Formula  Space group  System  Theory  Result
calcium acetylide  I4/mmm, #139  mobile holes (h⁺)  HSE06+SOC  Seebeck coefficient (1e+18 cm⁻³ doping, 300 K) 644 μV/K; Seebeck coefficient (1e+19 cm⁻³ doping, 300 K) 446 μV/K; Seebeck coefficient (1e+20 cm⁻³ doping, 300 K) 249 μV/K; Seebeck coefficient (1e+21 cm⁻³ doping, 300 K) 80 μV/K
kesterite Ag$_2$ZnSiSe$_4$  -  conduction electrons  HSE06+SOC  Seebeck coefficient (1e+18 cm⁻³ doping, 300 K) -255 μV/K; Seebeck coefficient (1e+19 cm⁻³ doping, 300 K) -94 μV/K; Seebeck coefficient (1e+20 cm⁻³ doping, 300 K) -25 μV/K
CaAlTaO5  C2/c  electrons  r2SCAN+SOC  Seebeck coefficient (1e+18 cm⁻³ doping, 300 K) -616 μV/K; Seebeck coefficient (1e+19 cm⁻³ doping, 300 K) -420 μV/K; Seebeck coefficient (1e+20 cm⁻³ doping, 300 K) -239 μV/K; Seebeck coefficient (1e+21 cm⁻³ doping, 300 K) -102 μV/K
BaCa$_2$Sb$_2$  P$\bar{3}$m1, #164  conduction electrons  r2SCAN+SOC  Seebeck coefficient (1e+18 cm⁻³ doping, 300 K) -530 μV/K; Seebeck coefficient (1e+19 cm⁻³ doping, 300 K) -334 μV/K; Seebeck coefficient (1e+20 cm⁻³ doping, 300 K) -152 μV/K; Seebeck coefficient (1e+21 cm⁻³ doping, 300 K) -41 μV/K